Compound, Symmetry, System, experiment, Functional, Remark, Result
B2 CoFe, Pm-3m, "neutral Co-on-Fe antisite, 32-atom cell, Fe-rich", -, PBEsol, doubtful: it includes the strain energy of another functional's geometry, formation energy E_f 0.38 eV
Ag11CuSn4, No. 42, "neutral vacancy on the silver sublattice (site 4 of 5), 32-atom supercell, elemental reference states", -, PET-MAD-S 1.6 (machine-learned potential), -, formation energy E_f 0.43 eV
ordered Sn0.25Ge0.75, No. 156, "(11-20)-oriented surface, hydrogen-terminated film, 6.2 Å thick", -, PBEsol, -, electron affinity (EA) 3.23 eV
wurtzite LiF, P63mc, -, "LiF (NaCl structure, Fm-3m): band gap 13.6 eV", HSE06@PBE, -, calculated largest gap near EF 9.908 eV; calculated HOMO-LUMO energy gap ΔEHL 9.908 eV
CrAl3O6, R3, -, -, PBE, -, maximum local spin moment 2.800 μ_B
HgCd2S2Se, No. 156, -, -, PBEsol, -, average volume per atom 26.0 A^3/atom
ScGe2SbS5, No. 156, "freestanding sheet, 2 ML", -, rVV10, doubtful, electron affinity (EA) 6.69 eV
Ti2NCl, No. 164, "(10-10)-oriented surface, d_slab = 10.5 Å", -, PBE, doubtful: it includes the strain energy of another functional's geometry, surface energy 0.34 J/m^2
1T-HfSe2, -, "freestanding sheet, 4 ML", bulk HfSe2 (P-3m1): band gap 1.1 eV, PBE0@PBE, -, calculated energy gap 1.78 eV
ThCr2Si2-type BaRu2As2, I4/mmm, "Ge substituting for As, 1 in 10", -, PBEsol, doubtful: it includes the strain energy of another functional's geometry, ΔE_sub 0.56 eV
RuIr, P4/mmm, "(110) surface, 9.5 Å film", -, PBEsol, -, N(E) within ~0.2 eV of EF 1.193 states/eV per atom
Fe5Co, No. 65, -, -, r2SCAN, -, N(E) within ~0.4 eV of EF 0.561 states/eV per atom; spin polarisation in the vicinity of the Fermi level -51.23 %; maximum local spin moment 2.804 μ_B
H16As3PF4, No. 8, -, -, PBE+D3(BJ), -, formation energy per atom -0.43 eV per atom
As2Se3, No. 12, "freestanding sheet, 1L", -, LDA, -, ionisation energy 5.36 eV
MgSiO3, No. 161, "(11-20)-oriented surface, d_slab = 9.8 Å", "bulk MgSiO3 (enstatite, Pbca): band gap 8.8 eV (300 K, normal-incidence specular reflectance)", HSE06@PBE, -, calculated energy gap 5.25 eV
CsSrBr3, No. 62, "(001)-oriented surface, d_slab = 12.1 Å", -, PBEsol, -, electron affinity (EA) 2.52 eV
Nb3Ga2, No. 127, "(100)-oriented surface, d_slab = 3.5 Å", -, PBEsol, -, N(E) within ~0.2 eV of EF 1.026 states/eV per atom
Li2FeCl4, No. 65, "neutral vacancy on the lithium sublattice, calculated in a cell of 28 atoms", -, PBE, -, total spin moment per cell 17 μ_B; maximum local spin moment 3.684 μ_B
ordered K2PbPBr0.5Cl0.5, No. 71, -, -, HSE06, doubtful: it includes the strain energy of another functional's geometry, K2PbPCl–K2PbPBr mixing energy (Cmmm endmembers as reference) -2.548 meV atom⁻¹
NiTeSe, No. 156, "sulfur on the tellurium site, 1 out of 9", -, PBEsol, -, a-axis length 3.667 Å; c lattice constant 4.910 Å; avg. dopant–NN distance (3 neighbors) 2.244 Å; relative change in volume per atom -1.327 %
Sn4P3, No. 166, -, "a = 3.968, c = 35.331 Å (As3Sn4 type, X-ray diffraction)", PBEsol, -, a-axis length 3.952 Å; c lattice constant 35.11 Å
Ru2Rh, No. 15, "(001)-oriented surface, d_slab = 8.5 Å", -, PBE, -, N(E) within ~0.2 eV of EF 1.190 states/eV per atom
NbSSe, No. 156, "neutral vacancy on the sulfur sublattice (site 2 of 4), 36-atom supercell, elemental reference states", -, r2SCAN, doubtful: it includes the strain energy of another functional's geometry, formation energy E_f 2.62 eV
TiVSi4, No. 38, "(010)-oriented surface, d_slab = 5.2 Å", -, PBEsol, -, vacuum work function 4.59 eV
cubic Laves phase YIr2, -, "palladium on the iridium site, 1 out of 16", -, r2SCAN, -, a-axis length 7.553 Å; avg. dopant–NN distance (6 neighbors) 2.697 Å; relative change in volume per atom 0.177 %
ordered Ge0.5Si0.5O2, No. 31, "(100)-oriented surface, d_slab = 8.4 Å", -, PET-MAD-S 1.6 (machine-learned potential), -, surface energy 2.29 J/m^2
Cd3SSe2, No. 8, -, -, r2SCAN, -, a-axis length 15.79 Å; unit-cell parameter b 4.280 Å; c lattice constant 10.18 Å
YAl3O6, No. 146, "germanium on the aluminum site (site 1 of 3), 16.7% Ge substitution", -, r2SCAN, -, total spin moment per cell 0.998 μ_B; maximum local spin moment 0.347 μ_B
wolframite NiWO4, -, "(001)-oriented surface, d_slab = 4.9 Å", -, PBEsol, -, maximum local spin moment 1.531 μ_B
ordered Si0.5Ge0.5, No. 12, "neutral germanium antisite on the silicon site (site 1 of 3), calculated in a cell of 36 atoms", "Si0.5Ge0.5 (alloy, amorphous): optical gap 1.43 eV (film, hydrogenated a-Si,Ge:H, about 50 at.% Ge, magnetron sputtered, Tauc plot)", LDA, -, calculated largest gap near EF 0.494 eV; calculated HOMO-LUMO energy gap ΔEHL 0.494 eV
α-Si3N4, -, "carbon on the nitrogen site (site 4 of 4), 1 out of 16", -, PBEsol, doubtful: it includes the strain energy of another functional's geometry, ΔE_sub 4.13 eV
ScVC2, R-3m, "(11-20) surface, 4.6 Å film", -, PBE, -, surface energy 2.75 J/m^2